First-principles data

Task: estimate the r2SCAN result for NbWSe2Te2 (P3m1, No. 156) (remark: doubtful).
Answer: density of states within about 0.4 eV of the Fermi level 0.420 states/eV per atom

Q: What does PBEsol give for HfSi5N8 (Pm, No. 6)?
A: The calculated smallest direct gap is 3.003 eV.

Q: What does GW (G₀W₀@PBE) give for ZnBe3O4 (I-42m, No. 121)?
A: The calculated band gap is 6.83 eV.

Q: What does LDA give for AlTlRb6O6 (Cm, No. 8)?
A: The electron effective mass is 0.48 electron masses.